{"formula": "GaAlSb2", "sg": "P3m1", "case": "+1.5% uniaxial strain along [1-100]", "xc": "LDA", "energy relative to the unstrained cell [meV/atom]": 1.632, "uniaxial stress, positive in tension [GPa]": 1.263}
{"formula": "lithium aluminum disulfide", "sg": "P3m1, no. 156", "case": "+3% equibiaxial strain in (0001)", "xc": "PBEsol", "energy relative to the unstrained cell [meV/atom]": 10.82, "mean in-plane stress, positive in tension [GPa]": 2.965}
{"formula": "Mo9PtNiCu", "sg": "P4mm", "case": "+2.4% biaxial strain in the (001) plane", "xc": "MACE-MPA-0 (machine-learned potential)", "energy relative to the unstrained cell [meV/atom]": 6.080, "mean in-plane stress, positive in tension [GPa]": 2.469}
{"formula": "CdZnO₂", "sg": "Pmc2₁, no. 26", "case": "+3% uniaxial strain parallel to [001]", "xc": "RPBE", "energy relative to the unstrained cell [meV/atom]": 4.058, "uniaxial stress, positive in tension [GPa]": 3.085}